Calculated properties

Na3As (P63/mmc) was studied in HSE06 + SOC, where its equilibrium electron-hole pair density of the undoped crystal at 600 K equals 3.3e+16 cm⁻³ and its equilibrium electron-hole pair density of the undoped crystal at 900 K equals 6e+17 cm⁻³. Within HSE06 + SOC, CaRh2Si2 (I4/mmm) is found to have an equilibrium electron-hole pair density of the undoped crystal at 300 K of 5.8e+21 cm⁻³, an equilibrium electron-hole pair density of the undoped crystal at 600 K of 5.8e+21 cm⁻³ and an equilibrium electron-hole pair density of the undoped crystal at 900 K of 5.8e+21 cm⁻³.